Computed values

[transition-state theory on PBEsol with r2SCAN+rVV10's prefactor] single Mo adatom on Cu(111) with 0.25 ML Au substituted into the top layer (remark: not checked against measurements; the added element's arrangement is assumed): surface-diffusion hop rate per path, lowest-barrier direction, 25 °C = 9.6e+08 s⁻¹, surface-diffusion hop rate per path, lowest-barrier direction, 100 °C = 4.4e+09 s⁻¹, surface-diffusion hop rate per path, lowest-barrier direction, 250 °C = 2.4e+10 s⁻¹, surface-diffusion hop rate per path, lowest-barrier direction, 400 °C = 6.3e+10 s⁻¹